Computed values

Q: What does PBEsol give for a Bi substitutional on Sb (site 3 of 4) in Ga₂In₅Sb₇ (space group No. 119) (1 in 14)?
A: The computed energy of the lowest unoccupied state relative to the highest occupied state is 0.000 eV.

Task: estimate the PBEsol result for oP10-FeB₄.
Answer: average DOS within approximately ±0.4 eV of the Fermi level 0.351 states/eV per atom, modulus of rigidity (Hill average) 197.4 GPa, Young's modulus E in the Hill approximation 483.1 GPa, Poisson's ratio (Voigt–Reuss–Hill average) 0.223, polycrystalline longitudinal sound velocity 10.87 km s⁻¹ and v_t (polycrystal) 6.490 km s⁻¹